When Co (Fm-3m) is measured, the mean surface energy is 1.95 J/m² (solid-vapour, near melting point). Within MEAM (force field), the (0001) surface plane of Co (space group R-3m) (22.6 Å thick) is found to have an E<sub>surf</sub> of 1.7 J/m^2.